First-principles data

Hf(NMe2)4 adsorbed on fluorinated rutile TiO2(110), with 5.2 terminal F and 5.2 bridging F per nm², coverage 0.87 per nm², intact / HSE06-D3//r2SCAN+rVV10 (remark: not checked against measurements; the program warned about an electronic state; the gap nearly closes, so it's sensitive to the cell and method; depends on the slab's thickness; the surface is metastable, as it has a lower form; at best metastable, as a reacted form is lower in r2SCAN+rVV10) / adsorbate binding energy Eb (more negative = stronger binding): -2.17 eV
SiHCl2 on Si-terminated tetragonal MoSi2(112) with 12.1 preadsorbed O atoms per nm², 1.24 nm² cell / optB88-vdW//rev-vdW-DF2 (remark: the same calculation in rev-vdW-DF2 missed its lab check on clean surfaces; the surface itself rearranges; the layer has a lower arrangement that the search missed; may include a further rebuilding of the surface) / reaction energy to form it from the gases HCl, SiH4 and H2: -2.09 eV
elementary step WOF4* + H* → WOF3* + HF* on W(110) / r2SCAN+rVV10//rev-vdW-DF2 (remark: this method puts whole depositions too far uphill) / reaction energy for separately adsorbed reactants and products: 1.02 eV
free pair of neutral beryllium and germanium atoms, lowest electronic state found, the interaction energy over the bare nuclei's repulsion / scalar-relativistic r2SCAN (remark: not checked against measurements) / screening function χ at an internuclear separation of 1.4 Å: 0.00390 / screening function χ at an internuclear separation of 1.5 Å: 0.00221 / screening function χ at an internuclear separation of 1.6 Å: 0.000844 / screening function χ at an internuclear separation of 1.8 Å: -0.000928 / screening function χ at an internuclear separation of 2 Å: -0.00178
one Mn atom on free-standing monolayer 1H-MoSe2 with a vacancy of one Mo and all its six Se neighbours / HSE06+rVV10 on r2SCAN+rVV10 geometries (remark: the same calculation in r2SCAN+rVV10 missed its lab check; the empty opening is metastable) / ΔETS for atom permeation, referenced to the gas-phase atom: -3.97 eV / energy at the top of the pass-through path measured from the adatom state on the pristine monolayer: -3.30 eV
TiCl4/wz-ZnO(10-10) (clean), coverage 0.75 per nm², intact / RPA+rSE@PBEsol//r2SCAN+rVV10 (remark: not checked against measurements; at best metastable, as a reacted form is lower in r2SCAN+rVV10) / adsorbate binding energy Eb (more negative = stronger binding): -3.63 eV
gas-phase reaction Pt(CO)3(PH3) → Pt(CO)2(PH3) + CO / a collision-limit estimate on ωB97M-V//PBE0-D3(BJ) (remark: not checked against measurements) / upper bound on log10(k∞/s⁻¹) at 200 °C: 12.9
bare Ir(111), O atom (bonded to O, and to Ir of the surface; one of 2 alike) of intact adsorbed O2, coverage 0.98 per nm² / r2SCAN on r2SCAN+rVV10 geometries / O Bader charge (ground state): -0.34 e / q_Bader(O) with the core hole (hole charge included): -0.29 e / ΔN_Bader of the adsorbate (core-hole state minus ground state, overestimates charge transfer): 0.88